Calculated properties

With r2SCAN meta-GGA, we obtain for hexagonal TaInSe<sub>2</sub> [P-6m2] an imaginary part of the dielectric constant due to interband transitions at 0.5 eV of 31, an imaginary part of the dielectric constant due to interband transitions at 0.75 eV of 34, an imaginary part of the dielectric constant due to interband transitions at 1 eV of 12, an imaginary part of the dielectric constant due to interband transitions at 1.25 eV of 5.4, an imaginary part of the dielectric constant due to interband transitions at 1.5 eV of 10 and an imaginary part of the dielectric constant due to interband transitions at 2 eV of 7.0.